Calculated properties

crystal & symmetry & theory & remark & E$_{mix}$ (ref. Hf$_{2}$ZrN$_{3}$ and Hf$_{2}$ZrC$_{3}$, both P2/m) [meV per atom] \\
\hline
Hf2ZrCN2 & Pm & r2SCAN & doubtful: it includes the strain energy of another functional's geometry & -45.19 \\